Calculated properties

Q: What does r2SCAN with HSE06 band edges give for Fe on the Ga site in ordered Ga₀.₂₅Al₀.₇₅N (space group No. 31)?
A: The unpaired electrons (charge +2) is 3, the unpaired electrons (charge +1) is 4, the unpaired electrons (charge 0) is 5 and the unpaired electrons (charge -1) is 4.

Task: estimate the r2SCAN+rVV10 result for a neutral missing Ta atom in Ta₄SiTe₄ (space group No. 55) (site 4g at 0.06 0.12 0, Ta-rich).
Answer: formation energy 3.28 eV